Computed values

With HSE06 on r2SCAN geometries, we obtain for an H atom (of a hydroxyl; nearest O at 0.979 and 2.06 Å; its O has Zn at 1.94 Å (which has 4 O), Zn at 2.03 Å (4 O), In at 2.49 Å (4 O)) at interstitial H (charge -1; as a hydroxyl; nearest metals Zn at 2.3 Å, Zn at 2.4 Å, In at 3.0 Å, Ga at 3.0 Å and In at 3.0 Å) in a-InGaZnO4 (cooling rate 270 K/ps) (remark: such values missed their lab check, which had only other elements; a learned potential made the glass; metals trap two of the electrons, and in HSE06 such forms are almost never as stable as charge +1) a C_Q(²H) of 0.259 MHz and an electric-field-gradient (EFG) asymmetry η of 0.02.

With LAK on r2SCAN geometries, we obtain for an H atom (neighbours Zn at 1.63 Å (which has 3 O), Zn at 1.73 Å (3 O); nearest O at 2.48 and 2.64 Å) at an O vacancy holding one H (charge +1; as H on metal; the missing O was bonded to 2 In and 2 Zn; nearest metals Zn at 1.9 Å, Zn at 2.0 Å, In at 2.2 Å, In at 2.4 Å and Ga at 3.3 Å) in amorphous 5:1:3 indium-gallium-zinc oxide (remark: such values missed their lab check, which had only other elements; a learned potential made the glass) a C_Q(²H) of 0.063 MHz and an electric-field-gradient (EFG) asymmetry η of 0.39.

Calculations on an H atom (of a hydroxyl; nearest O at 0.986 and 1.80 Å; its O has Ga at 1.91 Å (which has 5 O), Ga at 1.96 Å (5 O)) at interstitial H (charge -1; as a hydroxyl; nearest metals Ga at 2.4 Å, Ga at 2.5 Å, Ga at 2.5 Å, Ga at 2.7 Å and Ga at 2.8 Å) in In-Ga-O in the amorphous phase (In:Ga at. ratio 1:5) with LAK on r2SCAN geometries (remark: such values missed their lab check, which had only other elements; a learned potential made the glass; metals trap two of the electrons, and in HSE06 such forms are almost never as stable as charge +1) yield a C_Q(²H) of 0.222 MHz and an electric-field-gradient (EFG) asymmetry η of 0.07.

With r2SCAN, we obtain for an H atom (of a hydroxyl; nearest O at 0.999 and 1.72 Å; its O has Ga at 1.89 Å (which has 4 O), Zn at 2.03 Å (4 O)) at interstitial H (charge +1; as a hydroxyl; nearest metals Ga at 2.4 Å, Zn at 2.4 Å, Zn at 2.5 Å, Zn at 2.9 Å and Zn at 3.0 Å) in amorphous Ga-Zn oxide (Ga:Zn = 1:2) (remark: such values missed their lab check, which had only other elements; a learned potential made the glass; includes a lasting rearrangement of the glass) a C_Q(²H) of 0.197 MHz and an electric-field-gradient (EFG) asymmetry η of 0.12.